Computed values

Q: What does PBEsol give for CsAuBr3 (I4/mmm) (on the lattice of CsAuI3) (remark: doubtful)?
A: The Br-site bond distance averaged over the first neighbor shell is 2.453 Å.